According to r²SCAN + one-dimensional multiphonon theory with HSE06 coupling, Ir on Zr's site in monoclinic ZrO2 (P21/c) (net spin 2 μB at charge +1 and 1 μB at charge 0) (remark: the spin is unsure; the host also self-traps holes; depends on where the coupling is taken; such values missed their lab check badly, and real capture can be far faster) has a σp (direct multiphonon, 300 K, q = 0) of 1.1e-16 cm².
At the HSE06 + one-dimensional multiphonon theory level, the point defect Te_O in B4 zinc oxide (net spin 0 μB at charge +2 and 1 μB at charge +1) (remark: a lower electronic state was found; one vibration describes it poorly; such values missed their lab check badly, and real capture can be far faster) shows a σp (direct multiphonon, 300 K, q = +1) of 3.6e-22 cm², a σp (direct multiphonon, 450 K, q = +1) of 1.7e-20 cm², a direct multiphonon hole capture coefficient at 300 K for the defect in charge state +1 of 3.2e-15 cm³/s and an Ea(σp) near 300 K, q = +1 before capture of 0.29 eV.